Calculated properties

Formula & Space group & Case & Method & Result \\
\hline
C4 Si3 Ti1 & P3m1, No. 156 & uniaxial strain ε = +0.8% along [0001] & PBEsol+DMFT & largest lasting moment of a d shell in the paramagnet 0.000 μB; largest instantaneous moment of a d shell 1.468 μB \\
Al2 Y1 & P6/mmm, No. 191 & biaxial ε$_{∥}$ = +1%, (0001) plane & LDA & lowest optical phonon at the zone centre (negative if imaginary) 156.3 cm⁻¹ \\
ordered Mg$_{0.75}$Cd$_{0.25}$S & P-43m, No. 215 & - & PBEsol & highest zone-centre vibration of the computed cell 338.2 cm⁻¹ \\
Sn2InN & R3m & - & LDA & density of states within about 0.2 eV of the Fermi level 0.388 states/eV per atom; mean Fermi velocity 7.915 10⁵ m/s \\
Ag1 Au1 I2 & P6$_{3}$/mmc, No. 194 & lattice fixed to that of KAuI$_{2}$ & r2SCAN & mean distance to the nearest neighbour 2.838 Å; mean distance from the Ag site to its 6 nearest neighbours 3.542 Å \\
ordered Mg$_{0.75}$Zn$_{0.25}$O & P4/nmm, No. 129 & ε$_{biax}$ = -2.25% in the (001) plane, all other strains zero & HSE06 & calculated band gap 4.66 eV \\
Fr2RhF5 & P4/mmm & -3% biaxial strain in the (001) plane & PBEsol & volume 21.5 Å³/atom \\
Ba1 Mg1 Pd2 Zn2 & P-3m1, No. 164 & - & GAM & volume 23.1 Å³/atom \\